First-principles data

Si vacancy with added H near the interface of SiO2 on the polar faces of 4H-SiC, 3.2 Å inside 4H-SiC from interface 1, SiO₂/4H-SiC on the (0001) Si face
functional: HSE06
remark: one site in one model; this method missed its lab check
isotropic C1̄3 hyperfine parameter of the atom with the largest spin population, charge -1: 52.9 MHz